r²SCAN on r²SCAN+rVV10 geometries gives a surface In atom (bonded to 4 O, and to Cl of the adsorbate; 1.3 Å below the adsorbate-free surface's top heavy atom) beside reacted SiMe3Cl (split into C3H9Si (on O) and Cl (on In)) on amorphous InGaZnO₄ with 6.9 OH groups/nm² (surface coverage 0.86 nm⁻²) (remark: one small patch, and a learned potential made the glass; the surface is metastable, as it has a lower form; other products may be lower) a ground-state Bader charge of In of 1.90 e and a Bader charge of In with the core hole (hole charge included) of 2.31 e.
r2SCAN meta-GGA predicts that an oxygen vacancy in bixbyite indium(III) oxide (q = 0) (remark: this charge is never the stable one in HSE06; the vacancy's electrons may be shared out unevenly) has a Bader effective charge of an individual In atom at a distance of 2.1 Å from the defect center of 1.52 e, a Bader effective charge of an individual In atom at a distance of 2.2 Å from the defect center of 1.67 e, an In Bader charge averaged over 2 atoms located 2.3 Å from the center of the defect of 1.75 e, an O Bader charge averaged over 3 atoms located 2.7 Å from the center of the defect of -1.27 e, a Bader effective charge of an individual O atom at a distance of 2.8 Å from the defect center of -1.27 e and a Bader effective charge of an individual O atom at a distance of 2.9 Å from the defect center of -1.28 e.
r²SCAN (VASP) gives Ru-site In at the (111) ISF in ruthenium (Fm-3m) a Bader charge of In at the site nearest the fault plane of 0.6 e, a minimum In–Ru separation for the site nearest the fault plane of 2.726 angstrom, an off-center displacement of In at the site closest to the fault plane of 0.08 angstrom, a Q_Bader(In), far from the fault of 0.6 e, a shortest nearest-neighbour distance d(In–Ru) at a site remote from the fault of 2.768 angstrom and an off-site shift Δr(In) at a site remote from the fault of 0.00 angstrom.
r2SCAN meta-GGA gives a substitutional chlorine impurity at the phosphorus site in indium phosphide (charge +2, atom: In with 3 P at 2.51 Å and 1 Cl at 2.87 Å, 2.9 Å from the defect) a ground-state Bader charge of In of 0.86 e and a Δq_Bader(In) relative to the pristine bulk of 0.04 e.
r2SCAN meta-GGA predicts that an In atom dissolved interstitially in amorphous SiO₂ (charge state +1, averaged over cells) (remark: a learned potential made the glass) has a Bader charge of In at the migration saddle point of 0.91 e, a net spin moment at the migration saddle point of 0 μB, a first-neighbor distance of In at the saddle point for migration of 2.52 angstrom and an E_strain(TS) of the amorphous host, migration of 0.54 eV.
r2SCAN meta-GGA gives In interstitial in carbon-doped oxide (SiCOH) with CH3:Si = 2:3 (charge state +1, averaged over the lowest-energy site in each cell) (remark: the glass is a bond-switching model) a Bader partial charge of indium of 0.91 e and a net spin moment of 0 μB.
r²SCAN on r²SCAN+rVV10 geometries predicts that an In atom (in C5H14InO; bonded to 2 C and O, and to O of the surface) of reacted InMe2(OiPr) (turned into C5H14InO (with H from the slab, on O)) on α-cristobalite SiO₂(101) slab with single (Q3) silanols at a coverage of 4.9 nm⁻² (surface coverage 0.61 nm⁻²) (remark: other products may be lower) has a ground-state Bader charge of In of 1.42 e, a Bader charge of In with the core hole (hole charge included) of 1.83 e and an adsorbate's uptake of Bader electrons in response to core ionisation (overstates the charge transfer) of 0.14.
r²SCAN on r²SCAN+rVV10 geometries predicts that an In atom (in C2H6In; bonded to 2 C, and to 3 Ir of the surface) of the adsorbed product of the step InMe3 → InMe2* + Me* on bare Ir(111) surface (surface coverage 0.98 nm⁻²) (remark: the product may have lower forms) has a ground-state Bader charge of In of 1.06 e, a Bader charge of In with the core hole (hole charge included) of 1.27 e and an adsorbate's uptake of Bader electrons in response to core ionisation (overstates the charge transfer) of 0.77.
r²SCAN on r²SCAN+rVV10 geometries gives an In atom (bonded to 3 Cl, and to Ni of the surface) of intact adsorbed InCl3 on clean NiAl(110) surface (surface coverage 1.08 nm⁻²) a ground-state Bader charge of In of 1.12 e, a Bader charge of In with the core hole (hole charge included) of 1.25 e and an adsorbate's uptake of Bader electrons in response to core ionisation (overstates the charge transfer) of 0.84.
r²SCAN on r²SCAN+rVV10 geometries predicts that an In atom (in CH3In; bonded to C, and to 2 Si of the surface) of reacted InMe3 (split into CH3In (on Si) and 2 × CH3 (on Si)) on bare Si(100), with buckled dimers (p(2×2)) (coverage 0.85 per nm²) (remark: other products may be lower) has a ground-state Bader charge of In of 0.69 e, a Bader charge of In with the core hole (hole charge included) of 0.77 e and an adsorbate's uptake of Bader electrons in response to core ionisation (overstates the charge transfer) of 0.75.
r2SCAN meta-GGA predicts that an additional In atom in organosilicate glass (SiCOH) containing one CH3 group for every three Si (charge state 0, averaged over the lowest-energy site in each cell) (remark: the glass is a bond-switching model) has a Bader partial charge of indium of 0.14 e and a net spin moment of 1 μB.
r²SCAN+rVV10 predicts that one indium atom on an unsupported, defect-free monolayer of 1T-PtSe₂ (adsorbed state, relaxed) has a Bader partial charge of indium of 0.62 e and a minimum In–Se distance of 2.90 angstrom.
r²SCAN+rVV10 gives lone indium atom on a free-standing one-layer 1T-HfSe₂ membrane with two Se vacancies, one in each face and as near each other as possible (adsorbed state, relaxed) a Bader partial charge of indium of 0.22 e, a Hirshfeld-partitioned spin magnetization on In of 0.27 μB, a net spin moment of 1 μB and a minimum In–Hf distance of 3.35 angstrom.
r2SCAN meta-GGA predicts that substitutional In solute on the W site at a coherent (112) twin boundary in tungsten (Im-3m) has a Bader charge of In at the site nearest the fault plane of 0.10 e, a d_min(In–X) at the site nearest the fault plane, X = any neighboring atom of 2.81 angstrom, a Q_Bader(In), far from the fault of 0.10 e, a distance between In and its closest neighboring atom, far from the fault of 2.812 angstrom and a relaxation volume far from the fault of 3.4 Å^3.
r²SCAN (VASP) gives In_Ga at the (110) APB in gallium phosphide (F-43m) (laterally displaced from the ideal structure, net charge 0 e (e > 0)) a Bader charge of In at the site nearest the fault plane of 0.7 e, a minimum In–P separation for the site nearest the fault plane of 2.501 angstrom, an off-center displacement of In at the site closest to the fault plane of 0.03 angstrom, a Q_Bader(In), far from the fault of 0.9 e, a shortest nearest-neighbour distance d(In–P) at a site remote from the fault of 2.500 angstrom and an off-site shift Δr(In) at a site remote from the fault of 0.00 angstrom.
r2SCAN meta-GGA gives In_i in a-SiN:H ([H] = 20 at.%) (charge state +2, averaged over the lowest-energy site in each cell) (remark: the glass is a bond-switching model; the guest binds to a flaw of the glass in some cells) a Bader partial charge of indium of 1.21 e and a net spin moment of 1 μB.
r2SCAN meta-GGA predicts that the silicon–hydrogen complex (Si_Ga–Hᵢ) in CuAu-I ordered In₀.₅Ga₀.₅As (q = 0, mostly random alloy modeled by alternating In/Ga (001) layers) has an In Bader charge averaged over 2 atoms located 4.4 Å from the center of the defect of 0.71 e, a Ga Bader charge averaged over 2 atoms located 4.5 Å from the center of the defect of 0.68 e, an In Bader charge averaged over 2 atoms located 4.5 Å from the center of the defect of 0.71 e and a Bader effective charge of an individual Ga atom at a distance of 5.4 Å from the defect center of 0.66 e.
r²SCAN on r²SCAN+rVV10 geometries predicts that an In atom (in CH3In; bonded to C, and to N and Ga of the surface) of reacted InMe3 (split into CH3In (on Ga and N), CH3 (on N) and CH3 (on Ga)) on clean GaN(10-10) surface (surface coverage 1.01 nm⁻²) (remark: other products may be lower) has a ground-state Bader charge of In of 0.84 e, a Bader charge of In with the core hole (hole charge included) of 1.15 e and an adsorbate's uptake of Bader electrons in response to core ionisation (overstates the charge transfer) of 0.48.
r²SCAN+rVV10 predicts that one In atom on free-standing monolayer 1H-WSe2 with one Se vacancy in the upper face (where it lands from below) has a Bader partial charge of indium of 0.66 e, a Hirshfeld-partitioned spin magnetization on In of 0.01 μB, a net spin moment of 1 μB and a minimum In–Se distance of 2.94 angstrom.